Task: estimate the DFT-PBEsol result for the band of the bend of CH bonded to two C (mixed with the C-C stretch of CH bonded to two C; the 2nd highest in wavenumber of 9 such; one mode per cell) at the reacting site after the step N-H* + SiPh(OMe)3 → N-SiPh(OMe)2* + MeOH on NH2/NH-terminated β-Si3N4(0001) (6.0 NH2 nm⁻², 6.0 NH nm⁻²) (lateral cell size 1.5 nm²) (remark: not checked against measurements; the product may have lower forms).
Answer: infrared intensity I⊥ (per cell, field perpendicular to the surface plane) 1.3 km/mol

Q: What does DFT-PBEsol give for the band of the antisymmetric N-C stretch of CH3 bonded to N (2 modes per cell) at the reacting site after the step Si-H* + HfCp(NMe2)3 → Si-Hf(C5H5)(NMe2)2* + HNMe2 on (2×1)-reconstructed Si(100) surface with each dimer atom capped by a single H (lateral cell size 1.2 nm²) (remark: not checked against measurements; the product may have lower forms)?
A: The infrared intensity I⊥ (per cell, field perpendicular to the surface plane) is 8.5 km/mol.

Q: What does rev-vdW-DF2 give for the band of the Si-O stretch of O bonded to two Al and Si (mixed with the bend of OH bonded to two Al; skeletal bend at Si bonded to three C and O; one mode per cell) at the reacting site before the step O-SiMe3* + TiCl4 → O-TiCl3* + SiMe3Cl (earlier: SiMe3(NMe2) binds at O-H and loses NMe2 as HNMe2) on hydroxylated α-Al2O3(0001), with 15.3 bridging OH per nm² (1.4 nm² cell) (remark: not checked against measurements)?
A: The infrared intensity I⊥ (per cell, field perpendicular to the surface plane) is 66 km/mol.

Q: What does DFT-PBEsol give for the band of the rock of CH3 bonded to Si (the higher in wavenumber of 2 such; one mode per cell) at the reacting site after the step SiMe3* → SiMe2* + Me* (earlier: SiMe3(NMe2) dissociates at its bond to NMe2) on bare ruthenium (0001) substrate (lateral cell size 1.0 nm²) (remark: not checked against measurements; the product may have lower forms)?
A: The infrared intensity I⊥ (per cell, field perpendicular to the surface plane) is 15 km/mol.

Task: estimate the r²SCAN+rVV10 result for the band of the antisymmetric deformation of CH3 bonded to C (mixed with the bend of CH bonded to two C and Ru; 3 modes per cell) at the reacting site before the step O-H* + O-Ru(EtCp)* → (O)2Ru* + EtCpH (earlier: Ru(EtCp)(dmpd) binds at O-H and loses dmpd as Hdmpd; dmpd = 2,4-dimethylpentadienyl) on SiO2 (amorphous, surface OH: 4.1 nm⁻²) (lateral cell size 1.5 nm²) (remark: not checked against measurements; one small patch, and a learned potential made the glass).
Answer: infrared intensity I⊥ (per cell, field perpendicular to the surface plane) 1.0 km/mol

Q: What does rev-vdW-DF2 give for the band of the bend of SiH bonded to three Mo (the higher in wavenumber of 2 such; one mode per cell) at the reacting site before the step SiH3* → SiH2* + H* (earlier: SiH4 dissociates at its bond to H) on bare molybdenum (110) substrate (lateral cell size 1.1 nm²) (remark: not checked against measurements)?
A: The infrared intensity I⊥ (per cell, field perpendicular to the surface plane) is 0.0 km/mol.

Q: What does DFT-PBEsol give for the band of the bend of OH bonded to Hf and Zr (mixed with the Hf-O stretch of O bonded to Hf and Zr; bend of OH bonded to Zr; the 2nd highest in wavenumber of 3 such; one mode per cell) at the reacting site after the step O-HfCl3* + H2O → O-HfCl2(OH)* + HCl (earlier: HfCl4 binds at O-H and loses Cl as HCl) on (-111) facet of monoclinic ZrO2 hydroxylated to 4.5 bridging OH sites per nm² (lateral cell size 1.3 nm²) (remark: not checked against measurements; the product may have lower forms; rough, from few k-points)?
A: The integrated IR absorption intensity per cell, summed over both in-plane polarisations is 66 km/mol.

Q: What does rev-vdW-DF2 give for the band of the rock of CH3 bonded to N (the 2nd highest in wavenumber of 3 such; one mode per cell) at the reacting site before the step SiMe3* → SiMe2* + Me* (earlier: SiMe3(NMe2) dissociates at its bond to NMe2) on bare iridium (111) substrate (lateral cell size 1.0 nm²) (remark: not checked against measurements)?
A: The infrared intensity I⊥ (per cell, field perpendicular to the surface plane) is 0.0 km/mol.

Task: estimate the r²SCAN+rVV10 result for the band of the antisymmetric deformation of CH3 bonded to In (4 modes per cell) at the reacting site after the step O-H* + InMe3 → O-InMe2* + CH4 on hydroxylated (-111) surface of monoclinic HfO2 with 2.3 terminal OH/nm² and 2.3 bridging OH/nm² (lateral cell size 1.3 nm²) (remark: not checked against measurements; noisy force constants; the product may have lower forms).
Answer: infrared intensity I⊥ (per cell, field perpendicular to the surface plane) 1.0 km/mol

Q: What does rev-vdW-DF2 give for the band of the symmetric C-H stretch of CH3 bonded to Si (3 modes per cell) at the reacting site after the step SiMe3(NMe2) → SiMe3* + NMe2* on bare gold (111) substrate (lateral cell size 1.2 nm²) (remark: not checked against measurements; the real surface's full reconstruction is left out; the product may have lower forms)?
A: The infrared intensity I⊥ (per cell, field perpendicular to the surface plane) is 9.3 km/mol.

Q: What does rev-vdW-DF2 give for the band of the rock of CH2 bonded to C and Rh (one mode per cell) at the reacting site after the step ZnEt2 → ZnEt* + Et* on bare rhodium (111) substrate (lateral cell size 1.0 nm²) (remark: not checked against measurements; the product may have lower forms)?
A: The infrared intensity I⊥ (per cell, field perpendicular to the surface plane) is 0.0 km/mol.

Q: What does DFT-PBEsol give for the band of the S-H stretch of weakly hydrogen-bonded SH bonded to Ge (the lower in wavenumber of 2 such; one mode per cell) at the reacting site after the step S-H* + Hf(NMe2)4 → S-Hf(NMe2)3* + HNMe2 on dimerized Ge(100)-(2×1) slab with one Ge–SH and one Ge–H bond per dimer (all Ge–SH on the same side of the row) (lateral cell size 1.3 nm²) (remark: not checked against measurements; the product may have lower forms)?
A: The infrared intensity I⊥ (per cell, field perpendicular to the surface plane) is 7.5 km/mol.

Task: estimate the r²SCAN+rVV10 result for the band of the C-H stretch of CH2 bonded to C and N (mixed with the symmetric C-H stretch of CH3 bonded to N; the lower in wavenumber of 2 such; 3 modes per cell) at the reacting site after the step Si-H* + Hf(NEtMe)4 → Si-Hf(NEtMe)3* + HNEtMe on Si0.5Ge0.5(100)-(2×1), with one H on each dimer atom (1.2 nm² cell) (remark: not checked against measurements; one random arrangement of the alloy; the product may have lower forms).
Answer: infrared intensity I⊥ (per cell, field perpendicular to the surface plane) 82 km/mol

Task: estimate the rev-vdW-DF2 result for the band of the Mo-O stretch of O bonded to Ga and Mo (mixed with the Ga-O stretch of O bonded to Ga and Mo; bend of OH bonded to two Zn; one mode per cell) at the reacting site before the step O-H* + O-MoO2Cl* → (O)2MoO2* + HCl (earlier: MoO2Cl2 binds at O-H and loses Cl as HCl) on amorphous InGaZnO4 with 6.9 OH per nm² (1.2 nm² cell) (remark: not checked against measurements; one small patch, and a learned potential made the glass).
Answer: infrared intensity I⊥ (per cell, field perpendicular to the surface plane) 8.9 km/mol

Q: What does rev-vdW-DF2 give for the band of the rock of CH3 bonded to N (mixed with the antisymmetric N-C stretch of CH3 bonded to N; the 3rd highest in wavenumber of 3 such; 2 modes per cell) at the reacting site after the step SiMe3(NMe2) → SiMe3* + NMe2* on W(110) with 0.5 ML O in threefold hollows, (2×1) (lateral cell size 1.1 nm²) (remark: not checked against measurements; the product may have lower forms)?
A: The infrared intensity I⊥ (per cell, field perpendicular to the surface plane) is 0.4 km/mol.